First-principles data

crystal & symmetry & system & method & remark & result \\
\hline
Fe$_{4}$MnB$_{2}$P & Fmmm & substitutional Ni impurity at the Mn site (NiMn), 1-in-4 replacement & HSE06 & doubtful: it includes the strain energy of another functional's geometry & substitution energy -0.23 eV \\
PtNiBaP$_{3}$ & P2$_{1}$/c & - & WC & doubtful: it includes the strain energy of another functional's geometry & energy of mixing from BaPt2P3 and BaNi2P3 in the P21/c structure 29.04 meV/atom \\
ScIrGa2 & P21/m & - & WC & - & calculated band gap 0.00 eV \\
Ti$_{4}$C$_{2}$GeSn & P$\bar{6}$m2 & (11$\bar{2}$0) slab, film thickness 6.2 Å & r2SCAN & - & work function 3.49 eV \\
AlZnRhIr & F$\bar{4}$3m & substitutional Ag impurity at the Rh site (AgRh), 1-in-8 replacement & LDA & doubtful: it includes the strain energy of another functional's geometry & substitution energy 1.16 eV \\
ZrTaPtGe2 & Cm & - & r2SCAN+SOC & doubtful: it includes the strain energy of another functional's geometry & formation energy -0.59 eV per atom \\
Al$_{5}$Zn$_{2}$Sr & Immm & (010) slab, film thickness 14.6 Å & vdW-DF & doubtful: it includes the strain energy of another functional's geometry & surface energy 0.83 J/m² \\
MnIrCl6 & C2 & sheet, 1 layer & HLE17 & doubtful: the gap is so narrow that the bands may be crossed or inverted & calculated band gap 0.05 eV \\
AlIn$_{3}$As$_{2}$Sb$_{2}$ & P1 & neutral Sb vacancy (VSb) (next to 1 Al and 3 In), 32-site supercell, all Δμ = 0 relative to the elemental phases & r2SCAN & - & formation energy 2.53 eV \\
CaY2Se4 & Imma & (110) surface, 14.5 Å film & r2SCAN+rVV10 & - & calculated smallest direct gap 1.849 eV \\
ZrPd5Ga & P4/mmm & neutral Zr vacancy, 28-atom cell, from the pure elements & PBEsol & - & formation energy 5.76 eV \\
NbOBr2 & - & Sb substituting for Nb in a sheet, 1 in 8 & HSE06 & - & lattice constant a 3.937 Å; lattice constant b 7.260 Å; height between the outermost atoms 4.195 Å; mean distance from the doped site to its 2 nearest neighbours 2.213 Å; change in area per atom 4.585 % \\
GaPdSc & Pnma & - & HSE06 & - & calculated band gap 0.00 eV \\
Cr$_{4}$Mo$_{3}$ & I4/mmm & (110) slab, film thickness 10.5 Å & HSE06 & - & work function 4.66 eV \\
CuSbF$_{6}$ & P$\bar{3}$1c & substitutional Ag impurity at the Cu site (AgCu), 1-in-6 replacement & LDA & - & density of states within about 0.4 eV of the Fermi level 0.547 states/eV per atom \\
Ga$_{4}$Ca$_{3}$Sr$_{3}$P$_{8}$ & C2 & - & SCAN+rVV10 & doubtful: it includes the strain energy of another functional's geometry & energy of mixing from Sr3Ga2P4 and Ca3Ga2P4 in the C2/c structure 8.218 meV/atom \\
ZrHfCTe & P6$_{3}$mc & neutral antisite Hf on the Zr sublattice (HfZr), 32-site supercell & HSE06 & - & density of states within about 0.4 eV of the Fermi level 0.217 states/eV per atom \\
CuNbSe$_{2}$ & P6$_{3}$mc & (11$\bar{2}$0) slab, film thickness 5.3 Å & PET-OMat-S (machine-learned potential) & - & surface energy 0.64 J/m² \\
Cu$_{2}$Ag$_{2}$Co & I4/mmm & (001) slab, film thickness 9.0 Å & GAM & - & work function 4.21 eV \\
GaZn$_{8}$Au$_{6}$ & R$\bar{3}$ & - & PET-OMAD-S (machine-learned potential) & - & formation energy -0.19 eV per atom \\
Na2CdSTe & P3m1 & - & HLE17 & - & calculated widest gap near the Fermi level 2.093 eV; calculated gap between filled and empty levels 2.093 eV \\
Ta2Ni3Zn & P63/mmc & - & AM05 & doubtful: it includes the strain energy of another functional's geometry & formation energy -0.24 eV per atom \\
LuYO$_{3}$ & R$\bar{3}$ & - & MACE-MPA-0 (machine-learned potential) & - & lowest optical phonon at the zone centre (negative if imaginary) 117.2 cm⁻¹ \\
InAuMg & P$\bar{6}$2m & - & r2SCAN+rVV10 & - & density of states within about 0.4 eV of the Fermi level 0.296 states/eV per atom \\